Computed values

Q: What does WC give for the (001) rocksalt YAs surface (11.5 Å thin film)?
A: The work function is 4.03 eV.

Q: What does PW91 give for the (11-20) surface of Hf2PtNiSn2 (R3m) (8.7 Å film)?
A: The work function is 4.01 eV.

Q: What does GGA-PBE give for the (110) half-Heusler NiMnSb surface (F$\bar{4}$3m, No. 216) (10.4 Å thin film)?
A: The work function is 4.46 eV.

Task: estimate the RPBE+D3 result for the (11$\bar{2}$0) LiGeSi surface (R3m, No. 160) (9.7 Å thin film).
Answer: work function 4.11 eV

Task: estimate the GGA-PBE result for the (100) PdNiSi$_2$ surface (Pmn2$_1$, No. 31) (10.2 Å thin film).
Answer: work function 4.53 eV

Task: estimate the GGA-PBE result for the (10$\bar{1}$0) Hf$_2$CN surface (P$\bar{3}$m1, No. 164) (11.0 Å thin film).
Answer: work function 3.38 eV

Task: estimate the GGA-PBEsol result for the (11$\bar{2}$0) WMoC$_2$ surface (P$\bar{6}$m2, No. 187) (4.3 Å thin film).
Answer: work function 4.47 eV

Task: estimate the GGA-PBEsol result for the (110) surface of L10 PtFe (P4/mmm) (3.8 Å film).
Answer: work function 5.11 eV

Q: What does GGA-PBE give for the (100) surface of NaAlGe (P4/nmm) (6.3 Å film)?
A: The work function is 3.67 eV.

Q: What does r²SCAN give for the (101) ThCr2Si2-type BaRh$_2$As$_2$ surface (3.8 Å thin film)?
A: The work function is 4.37 eV.

Q: What does GGA-PBE give for the (110) TaRu$_2$Al surface (P4/mmm, No. 123) (6.6 Å thin film)?
A: The work function is 4.66 eV.

Q: What does DFT-LDA give for the (101) MoN surface (I4/mmm, No. 139) (8.3 Å thin film)?
A: The work function is 4.69 eV.
In experiments on MoN (phase not stated), the work function is 5.33 eV (capacitor top electrode material).

Q: What does revPBE give for the (110) surface of ScTaGa2As2 (F222) (4.4 Å film)?
A: The work function is 4.03 eV.

Q: What does GGA-PBE give for the (010) NiAgCu$_4$ surface (Cm, No. 8) (7.4 Å thin film)?
A: The work function is 4.50 eV.

Q: What does GGA-PBEsol give for the (110) surface of L10 CuNi (P4/mmm) (5.2 Å film)?
A: The work function is 5.00 eV.

Task: estimate the GGA-PBE result for the (0001) hcp Ag surface (12.0 Å thin film).
Answer: work function 4.48 eV
As measured, Ag (Fm-3m) has a work function of 4.26 eV (flagged relatively uncertain, photoemission).

Q: What does GGA-PBEsol give for the (010) CoPtAl$_2$ surface (Pmc2$_1$, No. 26) (10.3 Å thin film)?
A: The work function is 4.91 eV.

Q: What does GGA-PBEsol give for the (11$\bar{2}$0) WC-type NbN surface (7.3 Å thin film)?
A: The work function is 4.14 eV.
In the lab, NbN (phase not stated) shows a work function of 3.92 eV.

Q: What does GGA-PBE give for a (110) film of ReRh (about 10 Å thick ({100} on the underlying cubic axes))?
A: The work function is 4.91 eV.

Task: estimate the r²SCAN result for the (100) Ti$_2$Mo$_2$CN$_3$ surface (Imm2, No. 44) (5.7 Å thin film).
Answer: work function 3.63 eV

Q: What does GGA-PBE give for the (100) PdNi$_5$ surface (C2/m, No. 12) (6.2 Å thin film)?
A: The work function is 4.98 eV.

Task: estimate the GGA-PBEsol result for the (110) HfTiC$_2$ surface (P4/mmm, No. 123) (8.9 Å thin film).
Answer: work function 4.11 eV

Q: What does r²SCAN give for the (100) HfTi$_3$ surface (Imm2, No. 44) (9.0 Å thin film)?
A: The work function is 3.27 eV.

Q: What does GGA-PBE give for the (010) Ag$_2$CuAl$_2$ surface (Immm, No. 71) (7.8 Å thin film)?
A: The work function is 4.28 eV.

Q: What does r²SCAN give for the (10$\bar{1}$0) ReFe$_3$ surface (P6$_3$/mmc, No. 194) (8.7 Å thin film) (remark: doubtful)?
A: The work function is 4.76 eV.

Task: estimate the GGA-PBE result for the (110) TiNiCu surface (I4mm, No. 107) (4.3 Å thin film).
Answer: work function 4.12 eV

Task: estimate the PBE+D3(BJ) result for a two-dimensional structure of TiSn$_2$SSe$_5$ (Cm, No. 8) (2-layer stack) (remark: doubtful).
Answer: work function 5.60 eV

Task: estimate the GGA-PBE result for the (111) L12 Ag$_3$Au surface (Pm$\bar{3}$m, No. 221) (9.4 Å thin film).
Answer: work function 4.61 eV

Task: estimate the DFT-LDA result for the (001) C49 TiSi$_2$ surface (3.6 Å thin film).
Answer: work function 4.51 eV
Experiment gives TiSi2 (Fddd) a work function of 3.95 eV.

Q: What does BLYP give for the (10$\bar{1}$0) L11 PtCu surface (R$\bar{3}$m, No. 166) (5.4 Å thin film)?
A: The work function is 4.79 eV.

Task: estimate the PW91 result for the (010) W$_2$Si$_3$Ge surface (Amm2, No. 38) (9.2 Å thin film).
Answer: work function 4.44 eV

Q: What does GGA-PBE give for the (101) AuTl$_2$ surface (I4/mcm, No. 140) (4.5 Å thin film)?
A: The work function is 3.58 eV.